* BiSbO$_4$ (bismuth antimonate) (I4$_1$/amd), in the unit cell of BiVO$_4$: r2SCAN hole mass (harmonic mean over directions) 0.714 m_e, shear modulus (Hill average) 29.15 GPa, Young's modulus (Hill average) 83.18 GPa, elastic constant C11 302.7 GPa, elastic constant C12 97.06 GPa